Formula	Symmetry	Functional	Volume [Å³/atom]
Ti-Ta-Ir compound TiTaIr2	P4/mmm	DFT-PBEsol	15